DFT results

Compound  Symmetry  System  Theory  Remark  Result
Al5 Rh1 Zr1  P4/mmm, #123  Rh$_\text{Zr}^{0}$, 28-atom cell  r²SCAN  -  mean outward shift of the defect site's first shell of neighbours -0.030 Å; largest shift of a host atom 0.116 Å
Al2 Au4 Cu1 Mg1  R$\bar{3}$m, #166  (10$\bar{1}$0)-oriented surface, 6.4 Å film  vdW-DF3-opt1  doubtful: the cells may differ in a second way, such as a distortion that only some of them made, so their differences needn't come from the stated change  density of states within about 0.2 eV of the Fermi level 0.313 states/eV per atom
Al1 Ga1 Pd1 Ru1  Pmmm, #47  V$_\text{Pd}^{0}$, 32-atom cell  PBEsol  -  density of states within about 0.4 eV of the Fermi level 0.288 states/eV per atom
Se2 Sn1 Zn1  Pmmn, #59  O$_\text{i}^{0}$, 32-atom cell, from the pure elements  rMS-RPBEl  doubtful: it includes the strain energy of another functional's geometry  defect formation energy -0.29 eV
KZrF5  Immm  (001) surface, 9.1 Å film  LDA  -  ionization energy 9.74 eV
Cr3 Os1 S4  P$\bar{1}$, #2  -  HISS  -  volume 13.8 Å³/atom
Mg1 P2 Zn2  P$\bar{3}$m1, #164  -  r²SCAN  -  volume 17.3 Å³/atom
C3 Ti2 W2  C2/m, #12  (001)-oriented surface, 5.1 Å film  HSE06  -  density of states within about 0.2 eV of the Fermi level 0.374 states/eV per atom
ordered Hf$_{2}$Zr$_{1.5}$Ti$_{1.5}$Rh  R$\bar{3}$m, #166  -  r²SCAN  -  lattice constant a 5.732 Å; lattice constant c 24.72 Å; density 9.470 g/cm³; mean distance to the nearest neighbour 2.730 Å; mean distance from Rh to its 6 nearest neighbours 2.643 Å
Ge2 Ta1 V2 Zr1  P4mm, #99  Va$_\text{Ge}^{0}$ (next to 4 Ta, 4 V and 1 Zr), 24-atom cell  r²SCAN  -  density of states within about 0.4 eV of the Fermi level 0.577 states/eV per atom
CoS2O6F2  P-3  sheet, 2 layers  HSE06  -  ionization energy 8.21 eV
S1 Sb2 Se2  -  2D form  LDA  doubtful  hole mass (harmonic mean over directions) 0.611 m_e
Al1 O6 Sc1 Zn3  R3m, #160  V$_\text{O}^{0}$ (site 2 of 6), 33-atom cell  r²SCAN  -  calculated widest gap near the Fermi level 2.958 eV; calculated gap between filled and empty levels 2.958 eV
benitoite-type BaSi$_{4}$O$_{9}$  -  Br$_\text{O}$ (2-fold site), 1 in 18  MACE-MPA-0+D3(BJ) (machine-learned potential)  -  substitution energy 5.59 eV
S4 Se4 Sn3 Zr1  Cm, #8  In$_\text{Sn}$ (next to 2 S and 4 Se), 1 in 6  PBEsol  -  substitution energy 0.32 eV
Cl1 K1 O1 Rb2  Cmcm, #63  (100)-oriented surface, 8.2 Å film  AM05  doubtful: the pseudopotential, basis or grid may have caused an error  electron affinity 0.41 eV